Task: estimate the vdW-DF-C09 result for a neutral missing selenium atom in Se2 Te1 [C2, monoclinic] (24-site supercell, μ_Te at the Te-rich limit) (remark: doubtful: it includes the strain energy of another functional's geometry).
Answer: formation energy E_f 1.24 eV

Task: estimate the MACE-MPA-0 (machine-learned potential) result for a neutral missing oxygen atom (next to 2 Pd and 1 Sb) in O8 Pd3 Sb1 [R-3m, rhombohedral] (24 atoms per supercell, pure elements as reference).
Answer: formation energy E_f 2.22 eV

Q: What does DFT (LDA) give for a neutral In-on-As antisite in In4GaNAs4 [I-4] (30-atom cell, from the pure elements) (remark: doubtful: it includes the strain energy of another functional's geometry)?
A: The formation energy E_f is 1.99 eV.

Task: estimate the DFT-r2SCAN result for a neutral Ga-on-Al antisite (site 5 of 6) in GaAl6P6As [R3m] (42-atom cell, from the pure elements).
Answer: formation energy E_f 0.45 eV

Q: What does DFT-r2SCAN give for a neutral missing titanium atom (site 2 of 3) in Si7 Ti10 [P-31m, trigonal] (34-site supercell, μ_Si at the Si-rich limit)?
A: The formation energy E_f is 1.77 eV.

Task: estimate the PET-OMAD-S (machine-learned potential) result for neutral antimony on the tellurium site (site 2 of 3) in Ga1 Sb1 Te3 [P-1, triclinic] (30 atoms per supercell, pure elements as reference) (remark: doubtful: it includes the strain energy of another functional's geometry).
Answer: formation energy E_f 0.67 eV

Q: What does MACE-MPA-0 (machine-learned potential) give for a neutral missing hafnium atom (site 1 of 2) in Ba1 Hf4 S8 [R-3m, rhombohedral] (26 atoms per supercell, pure elements as reference)?
A: The formation energy E_f is 5.00 eV.

Task: estimate the SevenNet-l3i5 (machine-learned potential) result for neutral palladium on the gold site in Au2 Cr1 Pd1 [P4/mmm, tetragonal] (32 atoms per supercell, pure elements as reference).
Answer: formation energy E_f -0.14 eV

Q: What does DFT-HSE06 give for a neutral Cu-on-Ni antisite (site 2 of 2) in PtNi2CuAl4 [Pmmm] (32-atom cell, from the pure elements) (remark: doubtful: it includes the strain energy of another functional's geometry)?
A: The formation energy E_f is 1.01 eV.

Task: estimate the DFT-PBEsol result for a neutral Al vacancy (next to 9 Al, 1 Co and 4 Ru) in RuCo3CuAl3 [P4mm] (32-atom cell, from the pure elements).
Answer: formation energy E_f 2.67 eV

Q: What does MACE-MPA-0 (machine-learned potential) give for a neutral missing thorium atom (4-fold site) in N4 Th3 [R-3m, rhombohedral] (28-site supercell, μ_N at the N-rich limit)?
A: The formation energy E_f is 5.34 eV.

Q: What does DFT (LDA) give for a neutral missing tellurium atom (site 1 of 4) in Ge6 S1 Se1 Te4 [P1, triclinic] (24 atoms per supercell, pure elements as reference) (remark: doubtful: it includes the strain energy of another functional's geometry)?
A: The formation energy E_f is 2.51 eV.

Q: What does PET-MAD-S 1.6+D3(BJ) (machine-learned potential) give for a neutral missing selenium atom (site 3 of 7) in S1 Se7 Sn2 Ti2 [P3m1, trigonal] (36 atoms per supercell, pure elements as reference)?
A: The formation energy E_f is 1.47 eV.

Task: estimate the DFT-HSE06 result for a neutral missing aluminum atom in Al1 Cu2 Te4 Zn1 [I-42m, tetragonal] (32 atoms per supercell, pure elements as reference) (remark: doubtful: it includes the strain energy of another functional's geometry).
Answer: formation energy E_f 3.68 eV

Q: What does rVV10 give for a neutral I vacancy (site 2 of 2) in NbCl2I2 [Immm] (40-atom cell, from the pure elements)?
A: The formation energy E_f is 2.29 eV.

Q: What does DFT (LDA) give for neutral tellurium on the selenium site (site 2 of 5) in a sheet of Ga1 In5 Se5 Te1 (36 atoms per supercell, pure elements as reference) (remark: doubtful: it includes the strain energy of another functional's geometry)?
A: The formation energy E_f is 0.36 eV.